DFT results

Task: estimate the r2SCAN+U result for Ti5ReO12 (P2/c).
Answer: D_calc 4.89 g cm⁻³ and signed distance to the hull of all other phases (positive above) 63 meV/atom

Q: What does r2SCAN+U give for Cu3NiO6 (R-3)?
A: The magnetic moment is 0.0 μ_B/atom.

Task: estimate the r2SCAN+rVV10 result for the (110) Fr4SrCdTe4 surface (I222).
Answer: surface energy γ 0.2 J/m^2

Q: What does r2SCAN+U give for NaMn2O3 (P-31m) (remark: the magnetic order is undecided)?
A: The magnetic moment is 0.7 μ_B/atom.

Task: estimate the r2SCAN result for a (201) slab of dimagnesium silicate (Mg2SiO4) (Cmmm).
Answer: surface energy γ 0.8 J/m^2

Task: estimate the r2SCAN result for KMnMoO4F (C2/c).
Answer: B_0 46 GPa

Task: estimate the r2SCAN+rVV10 result for the (010) surface of AlSi5B23 (Cm).
Answer: valence band maximum below the vacuum level 4.3 eV

Q: What does r2SCAN give for NpN2 (Fm-3m)?
A: The largest atomic magnetic moment is 1.39 μB, the magnetisation μ_0M is 0.33 T, the magnitude of the spin polarization at the Fermi level is 100 % and the magnetic energy difference ΔE = E_other − E_FM (lowest-energy other order) is 32 meV per magnetic atom.

Q: What does r2SCAN give for Y2Pd2O7 (Fd-3m)?
A: The cell volume per atom is 12 Å^3/atom.

Q: What does HSE06 give for AlOsO4 (Cmmm)?
A: The calculated band gap is 0.0 eV.

Task: estimate the r2SCAN+U+rVV10 result for TiSbO2 (P-3m1).
Answer: D_calc 4.89 g cm⁻³, signed distance to the hull of all other phases (positive above) 351 meV/atom and total DOS at the Fermi energy 0.44 per eV per atom

Q: What does r2SCAN give for Sr2NiGa5Si (Cmcm)?
A: The ΔE_f is -0.4 eV atom⁻¹.

Q: What does r2SCAN give for PdVSe4 (P63/mmc)?
A: The G is 17 GPa and the elastic modulus is 45 GPa.

Task: estimate the r2SCAN result for SrAu4S3 (P-1).
Answer: magnetic moment 0.0 μ_B/atom

Task: estimate the r2SCAN+U+rVV10 result for BiNi2TiO6 (P31c).
Answer: ΔE_f -1.8 eV atom⁻¹

Q: What does r2SCAN+U give for SrLa2MnO6 (Pc)?
A: The calculated band gap is 2.7 eV.

Task: estimate the r2SCAN result for In3B4 (C2/m).
Answer: cell volume per atom 16 Å^3/atom

Task: estimate the r2SCAN result for CuNiF8 (Imm2).
Answer: G 24 GPa and elastic modulus 62 GPa

Task: estimate the r2SCAN result for Ga3Al10O17 (P-1).
Answer: cell volume per atom 10 Å^3/atom

Task: estimate the r2SCAN result for Nb2Fe (P-3m1).
Answer: G 39 GPa and elastic modulus 109 GPa

Q: What does r2SCAN give for W2MnB2 (Cmmm)?
A: The largest atomic magnetic moment is 2.69 μB, the magnetisation μ_0M is 0.00 T, the magnitude of the spin polarization at the Fermi level is 0.00 % and the magnetic energy difference ΔE = E_other − E_FM (lowest-energy other order) is -24 meV per magnetic atom.

Q: What does r2SCANh give for lead(II) titanate (PbTiO3) (P2/c)?
A: The magnetic moment is 0.0 μ_B/atom.

Q: What does r2SCAN give for TiMnH (P4/nmm)?
A: The ΔE_f is -0.3 eV atom⁻¹.

Task: estimate the r2SCAN+rVV10 result for Te2S3 (C2).
Answer: ΔE_f 0.0 eV atom⁻¹